Formula; System; Theory; Remark; Indium-115 quadrupolar coupling C_Q [MHz]; Quadrupole asymmetry parameter η
melt-quenched amorphous InGaZnO4 (quench rate 3 K/ps); "In atom (with a share of the trapped electrons; neighbours O at 2.27, 2.30, 2.35, 2.44 and 2.51 Å; H at 2.03 Å; nearest metal Ga at 2.73 Å; 1.74 Å from the defect) at an O vacancy holding one H (charge -1; as H on metal; the missing O was bonded to 2 In and 1 Ga; nearest metals Ga at 1.7 Å, In at 1.8 Å, In at 2.2 Å, Ga at 3.3 Å and Zn at 3.5 Å)"; r²SCAN; "such values missed their lab check, which had only other elements; a learned potential made the glass; it may ionize in a larger cell; metals trap two of the electrons, and in HSE06 such forms are almost never as stable as charge +1"; -238; 0.89